hydroxylated α-Al2O3(0001) with a bridging OH density of 15.3 nm⁻², band of the C-O stretch of CO bonded to Ru (the lower in wavenumber of 2 such; one mode per cell) at the reacting site after the step Ru(dmbd)(CO)3 → Ru(dmbd)(CO)2* + CO (dmbd = 2,3-dimethylbutadiene), in-plane cell area of 1.4 nm² by GGA-PBEsol (remark: the product may have lower forms) => mean length of the stretching bonds 1.166 Å